Computed values

crystal & theory & remark & thermochemical onset at 0 K [eV] \\
\hline
dissociative electron attachment to gas-phase SiOClBr yielding SiClBr⁻ + O & CCSD(T)//ωB97X-D3(BJ) & not checked against measurements & 4.15 \\
ionizing collision of an electron with a free HfHF$_3$ molecule producing HfHF$_2$ + F⁺ + 2e & r2SCAN-D4//ωB97X-D3(BJ) & not checked against measurements & 24.63 \\
gas-phase dissociative electron attachment e⁻ + RhCp(CO)(SMe2) → Rh(CO)(SMe2) + Cp⁻ & B2GP-PLYP-D3(BJ)//ωB97X-D3(BJ) & not checked against measurements & 1.81 \\
the gas-phase dissociative ionization e⁻ + CrOCl → CrO + Cl⁺ + 2 e⁻ & ωB97M-V//ωB97X-D3(BJ) & not checked against measurements & 17.34 \\
ionizing collision of an electron with a free BF(OH) molecule producing B(OH) + F⁺ + 2e & CCSD(T)//ωB97X-D3(BJ) & not checked against measurements & 22.30 \\
CO⁺ + Mo⁻ ion-pair channel in gas-phase electron–Mo(CO) collisions & ωB97M-V//ωB97X-D3(BJ) & not checked against measurements & 13.87 \\
ionizing electron–WCl$_3$(OH) collision producing WCl$_3$ + OH⁺ + 2e in the gas phase & r2SCAN-D4//ωB97X-D3(BJ) & not checked against measurements & 17.22 \\
gas-phase ion-pair formation e⁻ + WO2(OMe) → WO(OMe)⁺ + O⁻ + e⁻ & r2SCAN-D4//ωB97X-D3(BJ) & not checked against measurements; a ground state's spin is unsure & 13.58 \\